formula, space group, system, theory, remark, result
Cs2RuO2Cl4, I4/mmm, "(100) surface, 10.9 Å film", HSE06, -, average nearest-neighbor distance 2.399 Å; film thickness measured between the outermost atomic centers 10.56 Å; minimum atomic pair distance r_min 1.691 Å
ScPtNiGa, P6̄m2, "(112̄0) face, thickness t = 6.2 Å", r2SCAN, -, average nearest-neighbor distance 2.521 Å; film thickness measured between the outermost atomic centers 4.164 Å; minimum atomic pair distance r_min 2.416 Å
In₃GaAs₄, P3m1, "(112̄0) face, thickness t = 8.4 Å", r2SCAN, -, average nearest-neighbor distance 2.549 Å; film thickness measured between the outermost atomic centers 7.013 Å; minimum atomic pair distance r_min 2.405 Å
Pd2Zn3Al2, C2/m, "(100) surface, 8.7 Å film", r2SCAN, -, average nearest-neighbor distance 2.597 Å; film thickness measured between the outermost atomic centers 8.033 Å; minimum atomic pair distance r_min 2.554 Å
SrTl, -, "(110)-cut slab, t ≈ 8 Å, outermost Sr atoms replaced with Ba", PBEsol, -, average nearest-neighbor distance 3.459 Å; height difference Δz between the highest and lowest atoms 6.046 Å; nearest-neighbor distance between a substituted site and the rest of the film 3.491 Å
Hf2Ir, I4/mmm, "(001) surface, 20.8 Å film", r2SCAN, -, average nearest-neighbor distance 2.790 Å; film thickness measured between the outermost atomic centers 19.04 Å; minimum atomic pair distance r_min 2.673 Å
Sn5Se6, C2/m, "(010) surface, 18.4 Å film", PBEsol, -, average nearest-neighbor distance 2.774 Å; film thickness measured between the outermost atomic centers 16.34 Å; minimum atomic pair distance r_min 2.576 Å
Ti₆CoCu, I4/mmm, "(100) face, thickness t = 6.3 Å", r2SCAN, -, average nearest-neighbor distance 2.549 Å; film thickness measured between the outermost atomic centers 4.375 Å; minimum atomic pair distance r_min 2.412 Å
MgMn₂F₆, R3̄, "(101̄1) face, thickness t = 9.2 Å", HSE06, -, average nearest-neighbor distance 1.991 Å; film thickness measured between the outermost atomic centers 8.129 Å; minimum atomic pair distance r_min 1.956 Å
Ge₄C, -, "(112̄0)-cut slab, around 7 Å thick, {110} surface in the parent cubic setting, substitutional Si on the outermost Ge sites", PBEsol, -, average nearest-neighbor distance 2.126 Å; height difference Δz between the highest and lowest atoms 6.417 Å; nearest-neighbor distance between a substituted site and the rest of the film 2.376 Å
Ta₂N, P3̄1m, "(101̄1) face, thickness t = 10.0 Å", r2SCAN, -, average nearest-neighbor distance 2.093 Å; film thickness measured between the outermost atomic centers 9.111 Å; minimum atomic pair distance r_min 2.033 Å
In₂Ga₂As₃Sb, Cm, "(010) face, thickness t = 6.3 Å", r2SCAN, -, average nearest-neighbor distance 2.534 Å; film thickness measured between the outermost atomic centers 5.188 Å; minimum atomic pair distance r_min 2.444 Å
AuBiAs, P2₁3, "(001) face, thickness t = 9.8 Å", r2SCAN, -, average nearest-neighbor distance 2.631 Å; film thickness measured between the outermost atomic centers 8.150 Å; minimum atomic pair distance r_min 2.537 Å
TaNbSn, I4mm, "(110) face, thickness t = 12.4 Å", r2SCAN, -, average nearest-neighbor distance 2.814 Å; film thickness measured between the outermost atomic centers 10.67 Å; minimum atomic pair distance r_min 2.721 Å
CeO, Fm-3m, "(001) surface, 14.8 Å film", r2SCAN, -, average nearest-neighbor distance 2.451 Å; film thickness measured between the outermost atomic centers 12.54 Å; minimum atomic pair distance r_min 2.386 Å
CsCoF3, P63/mmc, "(11-20) surface, 12.5 Å film", HSE06, -, average nearest-neighbor distance 2.226 Å; film thickness measured between the outermost atomic centers 11.74 Å; minimum atomic pair distance r_min 2.001 Å
Mo₃Co₃Al₂, R32, "(101̄0) face, thickness t = 10.0 Å", r2SCAN, -, average nearest-neighbor distance 2.407 Å; film thickness measured between the outermost atomic centers 8.447 Å; minimum atomic pair distance r_min 2.283 Å
CaMgGa₂, Fm3̄m, "(110) face, thickness t = 12.2 Å", r2SCAN, -, average nearest-neighbor distance 2.915 Å; film thickness measured between the outermost atomic centers 10.62 Å; minimum atomic pair distance r_min 2.836 Å
MgHg₂Se₃, Imm2, "(100) face, thickness t = 6.5 Å", HSE06, -, average nearest-neighbor distance 2.570 Å; film thickness measured between the outermost atomic centers 4.712 Å; minimum atomic pair distance r_min 2.525 Å
12H-CdI2, P-3m1, "sheet, 2 layers", HSE06+D3, -, average nearest-neighbor distance 3.003 Å; height difference Δz between the highest and lowest atoms 10.55 Å; average interlayer spacing 7.125 Å
Ca₃Ga₂O₆, I4/mmm, "(101) face, thickness t = 3.7 Å", HSE06, -, average nearest-neighbor distance 1.996 Å; film thickness measured between the outermost atomic centers 3.316 Å; minimum atomic pair distance r_min 1.847 Å
AuGaTe₃, P1̄, "(110) face, thickness t = 13.3 Å", PBEsol, -, average nearest-neighbor distance 2.615 Å; film thickness measured between the outermost atomic centers 12.80 Å; minimum atomic pair distance r_min 2.487 Å
TiTaSi, P4/nmm, "(100) face, thickness t = 10.7 Å", r2SCAN, -, average nearest-neighbor distance 2.593 Å; film thickness measured between the outermost atomic centers 9.438 Å; minimum atomic pair distance r_min 2.537 Å
TaCo3, P63/mmc, "(0001) surface, 10.3 Å film", PBEsol, -, average nearest-neighbor distance 2.466 Å; film thickness measured between the outermost atomic centers 8.214 Å; minimum atomic pair distance r_min 2.420 Å
V₃Cr₅, P4/mmm, "(110) face, thickness t = 8.1 Å", r2SCAN, -, average nearest-neighbor distance 2.400 Å; film thickness measured between the outermost atomic centers 6.059 Å; minimum atomic pair distance r_min 2.342 Å
NaFeP, P4/nmm, "(100) face, thickness t = 11.3 Å", r2SCAN, doubtful, average nearest-neighbor distance 2.494 Å; film thickness measured between the outermost atomic centers 10.49 Å; minimum atomic pair distance r_min 2.241 Å
KAgInCl₆, C2, "(100) face, thickness t = 13.8 Å", r2SCAN, -, average nearest-neighbor distance 2.515 Å; film thickness measured between the outermost atomic centers 13.93 Å; minimum atomic pair distance r_min 2.347 Å
Tl2CrF6, P-3m1, "(10-11) surface, 10.4 Å film", r2SCAN, -, average nearest-neighbor distance 2.059 Å; film thickness measured between the outermost atomic centers 9.377 Å; minimum atomic pair distance r_min 1.777 Å
LaTa2Fe3, P4/mmm, -, r2SCAN, "doubtful: the cells may be in different spin or electronic states, so their differences needn't come from the stated change", average nearest-neighbor distance 2.623 Å; minimum atomic pair distance r_min 2.502 Å
LaSc₂In₃, P4/mmm, "(101) face, thickness t = 10.3 Å", r2SCAN, -, average nearest-neighbor distance 3.058 Å; film thickness measured between the outermost atomic centers 8.761 Å; minimum atomic pair distance r_min 2.912 Å
NaCl-type NdP, -, "(001) face, thickness t = 8.7 Å", PBEsol, -, average nearest-neighbor distance 2.848 Å; film thickness measured between the outermost atomic centers 5.719 Å; minimum atomic pair distance r_min 2.837 Å
Zr4N, -, "(110) film, about 11 Å thick, with Hf for the outermost Zr", PBEsol, -, average nearest-neighbor distance 2.188 Å; height difference Δz between the highest and lowest atoms 9.526 Å; nearest-neighbor distance between a substituted site and the rest of the film 2.059 Å